Y3Mg2AgAu3 (space group Amm2); r2SCAN; resistivity times mean free path along worst axis 20.6 ×10⁻¹⁶ Ω m²
NbMnB2 (space group Pnma); r2SCAN; mean Bader charge (Nb) 1.41 e; mean Bader charge (Mn) 0.33 e; mean Bader charge (B) -0.87 e